| Crystal | Symmetry | System | Functional | Remark | Result |
|---|---|---|---|---|---|
| Sr2AlNbO6 | Fm-3m | In substituting for Nb, 1 in 4 | MS-PBEl | doubtful: it includes the strain energy of another functional's geometry | substitution energy 8.75 eV |
| trigonal ordered Hf₀.₂₅Zr₀.₇₅S₀.₂₅Te₁.₇₅ | P3m1, no. 156 | neutral zirconium-on-tellurium antisite (Zr_{Te}) (site 4 of 7), 48-atom cell | r²SCAN+D3(BJ) | - | density of electronic states g(E) within roughly 0.4 eV on either side of the Fermi level 0.368 states/eV per atom |
| orthorhombic ordered Mg₀.₅Zn₀.₅GaAlO₄ | Imm2, no. 44 | neutral gallium-on-aluminum antisite (Ga_{Al}), 28-atom cell, from the pure elements | r2SCAN | - | E_f 3.18 eV |
| rhombohedral silver vanadium fluoride AgVF₆ | R3̄, no. 148 | - | RS-DDH | - | calculated largest Eg near the Fermi energy 2.638 eV; calculated gap between the highest occupied and lowest unoccupied levels 2.638 eV |
| orthorhombic intermetallic Sr₂MgAu₃Al₄ | C222, no. 21 | substitutional silicon impurity at the aluminum site (Si_{Al}) (site 1 of 3), 1 in 12 | r2SCAN | - | substitution energy 0.48 eV |
| Sc2Pt3IrGe4 | C222 | Al substituting for Ge (site 1 of 3), 1 in 12 | TM | - | density of electronic states g(E) within roughly 0.4 eV on either side of the Fermi level 0.458 states/eV per atom |
| orthorhombic zirconium copper silver silicide Zr₂Cu₃AgSi₄ | C222, no. 21 | - | PET-OMAD-S (machine-learned potential) | - | ΔHf -0.46 eV/atom |
| tetragonal magnesium dicarbide (MgC₂) | P4₂/mnm, no. 136 | (110) surface plane, 11.1 Å film | LDA | - | calculated minimum direct energy gap 2.373 eV |